Computed values

CH2C(CH2)CHO adsorbed on Ru(0001) | r2SCAN+rVV10//rev-vdW-DF2 (remark: the same calculation in rev-vdW-DF2 missed its lab check) | formation energy (against CH4(g), H2O(g) and H2(g)): 3.21 eV
clean α-Al₂O₃(0001), O atom (bonded to C, and to Al of the surface; accepting an H bond from O) of intact adsorbed acetylacetone (enol), areal coverage of 0.73 per square nanometer | r2SCAN ΔSCF on r2SCAN+rVV10 geometries (remark: not checked against measurements; at best metastable, as a reacted form is lower; less sure, as electrons probably drifted into a level that the hole pulls down) | core-level O 1s binding-energy shift (relative to O bonded to C in gaseous Hacac): 0.79 eV | final-state (screening) part of the O 1s shift (relative to O bonded to C in gaseous Hacac): -1.06 eV